PBEsol predicts that calcite-type indium borate (-1.5% equibiaxial strain in (10-10)) has a mean electron mass of 0.44 electron masses.
LDA predicts that Pb2HfSnO6 (space group P4mm) has a mean electron mass of 0.39 electron masses.
PBEsol gives Ti2SiO6 (space group C2) (remark: doubtful) a mean electron mass of 1.74 electron masses.
r2SCAN+D3(BJ)-ATM predicts that tetragonal chalcocite (copper(I) sulfide) has a mean electron mass of 0.29 electron masses.
PBEsol gives Pb2TiSnO6 (space group Amm2) a mean electron mass of 0.36 electron masses.
PBE predicts that CdB2ZrO6 (space group R-3) (+2% equibiaxial strain in (0001)) has a mean electron mass of 0.64 electron masses.
PBE gives CaPbTi2O6 (space group P4/mmm) (remark: doubtful: the result may have an error that comes from the set-up or the analysis) a mean electron mass of 0.63 electron masses.
PBEsol predicts that cubic rubidium manganese fluoride (-3% equibiaxial strain in (001)) has a mean electron mass of 0.47 electron masses.
LDA predicts that Y3TlZnP4 (space group P-43m) has a mean electron mass of 0.59 electron masses.
rev-vdW-DF2 predicts that LiAgCl2 (space group I41/amd) has a mean electron mass of 0.38 electron masses.
PBEsol gives KO3Br (space group R3m) (sheared by +4.5% between the [0001] and [11-20] axes) a mean electron mass of 0.73 electron masses.
rev-vdW-DF2 predicts that scandium aluminate (space group R3m) (-1% [11-20] uniaxial strain) (remark: doubtful) has a mean electron mass of 1.60 electron masses.
PBEsol predicts that Hf2SnSiO8 (space group I-4m2) has a mean electron mass of 0.53 electron masses.
revPBE predicts that RbLiTa2O6 (space group Amm2) (-3% (001) biaxial strain, out-of-plane dimension fixed) has a mean electron mass of 0.49 electron masses.
PBE gives ordered SnS1.25Se0.75 (space group Cm) (-1.5% (001) biaxial strain, out-of-plane dimension fixed) a mean electron mass of 0.38 electron masses.
GFN1-xTB (tight binding) predicts that ordered W0.75Mo0.25S2 (space group Imm2) (sheared by +2.25% between the [100] and [010] axes) (remark: doubtful) has a mean electron mass of 0.88 electron masses.
PBE+D3 gives ordered GaP0.8As0.2 (space group I-4) a mean electron mass of 0.09 electron masses.
r2SCAN predicts that Sr2OSe (space group R-3m) (using the Sr2OTe cell parameters) has a mean electron mass of 0.31 electron masses.
LDA predicts that ordered NaBr0.75Cl0.25 (space group Pm-3m) (+1% equibiaxial strain in (001)) has a mean electron mass of 0.31 electron masses.
PBE predicts that MgPb2S2Se (space group Imm2) (+0.5% biaxial strain in the (100) plane) has a mean electron mass of 0.24 electron masses.
LAK gives YLuO3 (space group P3m1) (-1.5% equibiaxial strain in (0001)) a mean electron mass of 0.55 electron masses.
PBE gives GeSi2O6 (space group C2) (+1% equibiaxial strain in (001)) a mean electron mass of 0.56 electron masses.
PBEsol gives ordered Mg0.5Zn0.5Se (space group P3m1) a mean electron mass of 0.13 electron masses.
PBE gives CdZnNbVO7 (space group P1) (-3% equibiaxial strain in (001)) a mean electron mass of 2.02 electron masses.
PBE gives GeSi2N4 (space group R3m) (uniaxially strained by +2.4% along [1-100], zero transverse strain) a mean electron mass of 0.38 electron masses.
rev-vdW-DF2 gives phosphorus trichloride (space group R-3) (at p = 1 GPa) a mean electron mass of 1.71 electron masses.
PBEsol gives hafnium oxide (space group Pca2_1) (+2.4% equibiaxial strain in (001)) a mean electron mass of 1.83 electron masses.
AM05 predicts that Pb3Sn2TiO9 (space group Pm) has a mean electron mass of 0.42 electron masses.
BLYP gives SnGeSi2O8 (space group Imm2) (+2% (010) biaxial strain, out-of-plane dimension fixed) a mean electron mass of 0.28 electron masses.
PBEsol predicts that MgMoO4 (space group Cmcm) (remark: doubtful) has a mean electron mass of 3.11 electron masses.
r2SCAN+D3(BJ) predicts that KBiZr2O6 (space group C2/m) has a mean electron mass of 1.40 electron masses.
PBE gives TiVP4O14 (space group P1) (-2% biaxial strain in the (001) plane) (remark: doubtful: the gap is so narrow that the bands may be inverted) a mean electron mass of 5.96 electron masses.